Simulation summary

[r2SCAN] trigonal SrTiTeO6 [P312, #149]: formation energy = -2.46 eV per atom
[r2SCAN+rVV10] orthorhombic LaAuTe2 [Pbcm, #57]: mean atomic volume = 29.2 Å³ per atom